We ran DFT (r2SCAN) on AlW2 in Fmmm and found that its volume is 15 Å³ per atom.